Computed values

LuNiGe in Pnma, (100) surface, no spin | DFT-r2SCAN | surface energy per unit area 1.75 J m⁻²
τ1-Fe₃Al₃Si₂ | DFT-r2SCAN | ΔE_f -0.26 eV/atom
orthorhombic LiZnSnSbO₆ (100) in Pnn2, no. 34 | r²SCAN+rVV10 | electron affinity E_ea calculated with a semilocal XC functional 3.19 eV | ionization potential (semilocal DFT) 6.05 eV
tetragonal MgPt₃ (116) in I4/mmm, no. 139 | r²SCAN+rVV10 | surface energy per unit area 2.07 J m⁻²
orthorhombic FeCu in Cmme, no. 67 | DFT-r2SCAN | volumetric mass density 8.45 g cm⁻³ | energy above the convex hull of competing phases 65 meV atom⁻¹ | cohesive energy 4.21 eV/atom | D(E_F) 0.47 per eV per atom
cubic Nb₄Pt₄In₃Ga in P-43m, no. 215 | r²SCAN+rVV10 | compression modulus 173 GPa
monoclinic Eu₂Te₄O₁₁ in C2/c, no. 15 | DFT-r2SCAN (remark: the magnetic order is undecided) | net magnetization 0.71 μB/atom
rhombohedral Y₃ThGe₃ in R3c, no. 161 | DFT-r2SCAN | modulus of rigidity 38 GPa | tensile modulus 98 GPa